Simulation summary

- zinc-blende InSb, substitutional Ge impurity at the Sb site, substitution level 1/16: HSEsol (remark: doubtful: the run may have ended in a false, metastable or unconverged electronic or spin state) net spin magnetic moment per cell 3 μ_B, largest local magnetic moment (spin contribution) 0.147 μ_B
- ordered Ge0.25Si0.75 (P3m1), substitutional P impurity at the Ge site (site 3 of 3), substitution level 1/9: SCAN (remark: doubtful) net spin magnetic moment per cell 0.321 μ_B, largest local magnetic moment (spin contribution) 0.022 μ_B
- skutterudite CoSb3, neutral Co-on-Sb antisite, calculated in a cell of 32 atoms: r²SCAN net spin magnetic moment per cell 2 μ_B, largest local magnetic moment (spin contribution) 2.043 μ_B
- ScVBr6 (P-31m), substitutional Mg impurity at the Sc site, substitution level 1/6: rVV10 net spin magnetic moment per cell 11 μ_B, largest local magnetic moment (spin contribution) 1.716 μ_B